Computed values

| compound | space group | case | theory | remark | hole mass (harmonic mean over directions) [m_e] |
|---|---|---|---|---|---|
| HfWO5 | C2 | ε_biax = +3.6% in the (100) plane | r2SCAN meta-GGA | doubtful | 3.226 |
| PbSiO3 | Pm-3m | -1.6% biaxial strain in the (111) plane | GLLB-SC | - | 0.591 |